SnGeSe4 (P-1) was studied in PET-OMat-S (machine-learned potential) (remark: doubtful: it includes the strain energy of another functional's geometry), where its energy relative to the C2/m ordering equals 0.408 meV atom⁻¹.
SnIn (Imma) was studied in MACE-MPA-0 (machine-learned potential), where its energy relative to the C2/m ordering equals -0.004 meV atom⁻¹.